First-principles data

a-La2Si2O7, reaction Si-O + NH3 → Si-NH2 + H-O of one molecule with one Si-O bond, at a 1.71 Å scissile bond chosen as representative, where the attacked silicon has 4 O ligands and the leaving oxygen binds 2 Si and 1 La at 88° and 127° to the bond by PBE0-D3(BJ) on r2SCAN+rVV10 geometries (remark: a learned potential made the glass; the highest of 2 saddles; a higher saddle may lie on the way) -> calculated gap of the cell at Γ (at the transition state) 6.68 eV
borophosphosilicate glass with three B and two P to 14 Si (modelled as Si28B6P4O75), reaction Si-O + CH3OH → Si-OCH3 + H-O of one molecule with one Si-O bond, at one 1.61 Å bond picked as typical, with the attacked Si bonded to 4 O, and the leaving O to 2 Si at an angle of 137° to the bond by r2SCAN+rVV10 (remark: the glass is a bond-switching model; the highest of 2 saddles) -> calculated gap of the cell at Γ (at the transition state) 5.59 eV